low-density a-InGaZnO4 model with ρ = 5.24 g·cm⁻³, In atom (with a share of the trapped electrons; neighbours O at 2.13, 2.15 and 2.17 Å; nearest metal Zn at 2.71 Å; 2.02 Å from the defect) at an O vacancy holding one H (charge -1; as H on metal; the missing O was bonded to 2 In, 1 Ga and 1 Zn; nearest metals Zn at 1.8 Å, Ga at 1.9 Å, In at 2.0 Å, In at 2.6 Å and In at 3.8 Å); r²SCAN (remark: a learned potential made the glass; it may ionize in a larger cell; metals trap two of the electrons, and in HSE06 such forms are almost never as stable as charge +1); increase in s-electron count within the atomic sphere relative to the same atom without the defect: 0.17
amorphous In-Ga-Zn oxide (In:Ga:Zn = 2:1:1), In atom (with a share of the trapped electrons; neighbours O at 2.14, 2.23, 2.23 and 2.54 Å; nearest metal Ga at 2.80 Å; 1.75 Å from the defect) at an O vacancy holding one H (charge -1; as H on metal; the missing O was bonded to 2 In and 1 Ga; nearest metals Ga at 1.5 Å, In at 1.7 Å, In at 2.3 Å, Ga at 3.8 Å and In at 3.9 Å); r²SCAN (remark: a learned potential made the glass; metals trap two of the electrons, and in HSE06 such forms are almost never as stable as charge +1); increase in s-electron count within the atomic sphere relative to the same atom without the defect: 0.15
In-Ga-Zn oxide (amorphous, 4:2:3 metal atomic ratio), In atom (with a share of the trapped electrons; neighbours O at 2.18, 2.19, 2.20 and 2.30 Å; nearest metal In at 3.03 Å; 1.41 Å from the defect) at an O vacancy holding one H (charge -1; as H on metal; the missing O was bonded to 1 In, 1 Ga and 2 Zn; nearest metals In at 1.4 Å, In at 2.1 Å, In at 2.1 Å, Zn at 3.0 Å and Ga at 3.4 Å); r²SCAN (remark: a learned potential made the glass; metals trap two of the electrons, and in HSE06 such forms are almost never as stable as charge +1); increase in s-electron count within the atomic sphere relative to the same atom without the defect: 0.14
amorphous In-Ga oxide (In:Ga = 3:1), In atom (with a share of the trapped electrons; neighbours O at 2.11, 2.20, 2.24 and 2.31 Å; nearest metal In at 2.71 Å; 4.65 Å from the defect) at an O vacancy holding one H (charge -1; as H on metal; the missing O was bonded to 2 In and 2 Ga; nearest metals Ga at 2.0 Å, In at 2.2 Å, In at 2.4 Å, Ga at 2.5 Å and Ga at 3.3 Å); r²SCAN (remark: a learned potential made the glass; it may ionize in a larger cell; metals trap two of the electrons, and in HSE06 such forms are almost never as stable as charge +1; includes a lasting rearrangement of the glass); increase in s-electron count within the atomic sphere relative to the same atom without the defect: 0.16